Crystal & Symmetry & Case & Functional & Remark & Local spin population from Voronoi analysis [electrons] \\
\hline
monoclinic HfO2 & P2_1/c & O vacancy defect next to a S-on-O substitution (Vac_O–S_O), charge -1, spin 1/2, on the O site with 3 Hf at a mean 2.08 Å and the O site with 3 Hf at a mean 2.08 Å, about C1 symmetry, nucleus: Hf with 7 O at 2.07 to 2.26 Å, 3.09 Å from the atom with the most spin & DD-PBE0 on HSE06 geometries & this charge is never the stable one & 0.174 \\